Simulation summary

We ran HSE06 hybrid DFT on the Oᵢ (q = 0) defect in cubic In₃Na (space group Pm3̄m) (32-atom cell, In-rich) (remark: doubtful: it includes the strain energy of another functional's geometry) and found that its formation energy is -1.78 eV. When the V(Zr) (q = 0) defect (site 3 of 3) in tetragonal Nb₃Zr₃C₂N₄ (space group P4mm) (48-atom cell, from the pure elements) is calculated with DFT (PBEsol), the formation energy is 4.06 eV. When the V(Au) (q = 0) defect (4-fold site) in tetragonal Sn₄Au₃AgLa₂ (space group P4̄m2) (30-atom cell, from the pure elements) is calculated with SevenNet-0 (machine-learned potential), the formation energy is 0.85 eV. We ran r2SCAN meta-GGA on a neutral H interstitial in Ga6AlBAs8 (space group Pm) (32-atom cell, from the pure elements) and found that its formation energy is 0.31 eV. When the Cr(Pd) (q = 0) defect (site 2 of 5) in tetragonal GaPd₁₄Cr (space group P4/mmm) (32-atom cell, from the pure elements) is calculated with PET-OMat-S (machine-learned potential), the formation energy is -0.03 eV. When the Oᵢ (q = 0) defect in trigonal scandium sesquiselenide (space group P3̄1c) (40-atom cell, Se-rich) is calculated with OFR2 (remark: doubtful: it includes the strain energy of another functional's geometry), the formation energy is -1.48 eV. When the Al(Co) (q = 0) defect in tetragonal Al₅CoY (space group P4/mmm) (28-atom cell, from the pure elements) is calculated with OFR2 (remark: doubtful: it includes the strain energy of another functional's geometry), the formation energy is 2.47 eV. When a neutral Pd-on-La antisite (12-fold site) in La2Pd5Ge2 (space group P4/mmm) (36-atom cell, from the pure elements) is calculated with BEEF-vdW (remark: doubtful: it includes the strain energy of another functional's geometry), the formation energy is 2.37 eV.